Calculated properties

crystal  system  functional  remark  result
monoclinic As₂Se₃  substitutional Sr impurity at the As site, 4e position, CN = 3 (Se), average neighbour distance 2.42 Å  HSE06  this charge state isn't settled  distance from the Sr atom to its nearest neighbour, Se (charge +3) 3.03 Å; displacement of the Sr atom from the lattice site (charge +3) 1.43 Å; distance from the Sr atom to its nearest neighbour, Se (charge +1) 3.05 Å; displacement of the Sr atom from the lattice site (charge +1) 1.25 Å; distance from the Sr atom to its nearest neighbour, Se (charge -1) 2.97 Å; displacement of the Sr atom from the lattice site (charge -1) 0.78 Å
gaseous SeMe(NHtBu)  name: (tert-butylamido)(methyl)selenium  G0W0@ωB97X-D3(BJ)//ωB97X-D3(BJ)  -  binding energy of occupied level 1 (counted from the highest, with levels of like energy grouped) 8.3 eV; binding energy of occupied level 2 (counted from the highest, with levels of like energy grouped) 8.9 eV; binding energy of occupied level 3 (counted from the highest, with levels of like energy grouped) 11.5 eV; binding energy of occupied level 4 (counted from the highest, with levels of like energy grouped) 11.8 eV; binding energy of occupied level 5 (counted from the highest, with levels of like energy grouped) 12.2 eV; binding energy of occupied level 6 (counted from the highest, with levels of like energy grouped) 12.7 eV
AlN  substitutional W impurity at the Al site, net spin moment: 1 μB for charge +2, 2 μB for charge +1  HISS  such values missed their lab check  emission width at 0 K (electron capture at charge +2) 0.54 eV; emission width at 0 K (hole capture at charge +1) 0.53 eV
tetragonal rutile SnO₂  substitutional Sc impurity at the Sn site, charge +1, spin 1, about C2v symmetry, nucleus: Sn with 6 O at 2.00 to 2.18 Å, 2.18 Å from the atom with the most spin, mean of 2 alike  PBEsol on HSE06 geometries  not a gapped ground state in this method  net spin on the atom (in its Voronoi cell) -0.006 electrons
amorphous In-Zn mixed oxide with a molar In-to-Zn ratio of 5:1  O atom (bonded to 3 In and 1 Zn; 2.64 Å from the defect) at interstitial H (charge -1; as H on metal; nearest metals Zn at 1.7 Å, In at 2.0 Å, Zn at 2.5 Å, Zn at 3.2 Å and In at 3.3 Å)  r2SCAN  not checked against measurements; a learned potential made the glass; usually not the lowest form at this charge; without the cell's charged background, about 0.2 eV higher per unit of positive charge; with the core hole its sign may differ  initial-state O 1s binding-energy shift (relative to its element's mean in the defect-free film) -0.14 eV; initial-state O 1s binding-energy shift (relative to the same atom without the defect) -0.15 eV
gas-phase dissociative ionization e⁻ + PH(NEtMe)2 → P(NEtMe)2 + H⁺ + 2 e⁻  -  CCSD(T)//ωB97X-D3(BJ)  not checked against measurements  thermochemical threshold energy at 0 K 16.86 eV
an extra Mo atom in amorphous Y2Si2O7  charge 0, mean over cells  HSE06 on r²SCAN geometries  not checked against measurements; a learned potential made the glass; a lower path may be missing  barrier to migrate 10 Å from its lowest site 3.14 eV
SiHC(CH₃)(NCH₃)₂* dissociation to SiC(CH₃)(NCH₃)₂* + H* at the (111) surface of nickel  -  rev-vdW-DF2  the saddle is mainly another motion than the bond's breaking; further bonds break past the saddle  Si-H distance in the transition state (breaking bond) 1.55 Å; magnitude of the transition state's imaginary frequency (rigid slab) 387 cm-1; net Bader charge on the adsorbate in the transition state -0.33 e; zero-point correction to the forward barrier -0.02 eV
bare GaN(10-10)  O atom (in O4Ru; bonded to Ru, and to N of the surface) of reacted RuO4 (split into O3Ru (on Ga and N) and O (on Ga)), coverage 1.01 per nm²  PBEsol ΔSCF on r²SCAN+rVV10 geometries  not checked against measurements; other products may be lower; less sure, as electrons probably drifted into a level that the hole pulls down  core-level O 1s binding-energy shift (relative to O bonded to Ru in gaseous RuO4) -1.89 eV
gas-phase oxidative addition TaHCp2 + SiH4 → TaH2(SiH3)Cp2  -  PBE0-D3(BJ) on a saddle from the learned potential OrbMol-v2  not checked against measurements; DFT didn't confirm this saddle; strong spin-orbit coupling is left out  transition-state electronic energy relative to the separated reactants (triplet path, step 2 of 2) 73.2 kJ/mol
Si4O5N2 on Si(001)  Si atom (bonded to 1 O at 1.63 Å, 2 N at 1.71 to 1.72 Å and 1 Si at 2.42 Å; 1.4 Å from the defect's centre; 1.0 Å into the amorphous Si4O5N2 from the interface) at an N vacancy (charge 0; spin moment 1 μB; 0.4 Å into the amorphous Si4O5N2 from the interface) in a stack  HSE06  one small model of the interface  intrinsic-atomic-orbital (IAO) charge of Si (ground state) 1.20 e
gaseous CFCl  name: chlorofluoromethylene  binary-encounter-Bethe (BEB) theory on G0W0 levels//ωB97X-D3(BJ)  not checked against measurements  electron-impact ionization rate coefficient (Maxwellian electrons, kT = 2 eV) 7.7e-17 m³/s; electron-impact ionization rate coefficient (Maxwellian electrons, kT = 3 eV) 7.8e-16 m³/s; electron-impact ionization rate coefficient (Maxwellian electrons, kT = 5 eV) 6e-15 m³/s; electron-impact ionization rate coefficient (Maxwellian electrons, kT = 10 eV) 3.5e-14 m³/s
(2×1) Si₀.₅Ge₀.₅(100) with one hydrogen atom chemisorbed on each atom of the surface dimers  etch step H2O2(g) → H2O (near the surface, with no covalent bond to it) + O (on the site's neighbour Si and a further Ge), with the surface's Si-Ge parted (the first reaction of H2O2 near the Si-Si back bond of (*Ge)(*GeH)(*Si)SiH), near the site: one Si that starts bonded to Si at 2.36, Si at 2.36, Si at 2.39 and Ge at 2.41 Å, 1.22 nm² cell  r²SCAN+rVV10  one random arrangement of the alloy  change in the cell's outward dipole (at the transition state, from the surface before the step) 0.08 e Å; Hirshfeld charge of the reacting Si atom (at the transition state) 0.05 e; change in the cell's outward dipole (with the products adsorbed, from the surface before the step) -0.01 e Å
pristine Ir(111)  ordered monolayer of the alcohol C8H18O (R-OH → RO* + ½ H2, R = octyl), coverage 4.49 molecules nm⁻², 2 per surface cell  r²SCAN+rVV10 on rev-vdW-DF2 geometries  this kind of calculation missed its lab check; such changes were mostly too negative  change in work function on coating -0.98 eV
rock salt GaN with Li on 4.17% of the cation sites and P on 4.17% of the cation sites  stress-free, one quasi-random Ga44Li2P2N48 cell  r2SCAN  not checked against measurements  lattice constant a 4.223 Å
(100)-cut slab of θ-Al₂O₃ (C2/m) with 6 cationic layers and vacuum on both sides  1 oxygen each replaced by 2 chlorine on each side per 33 Å² cell, 2×1 in-plane supercell, Miller indices from a 11.8×2.9×5.6 Å cell  r²SCAN+rVV10  not checked against measurements; the k-mesh can miss a band edge  electron affinity (from the bulk band edge, mean of both faces) 4.02 eV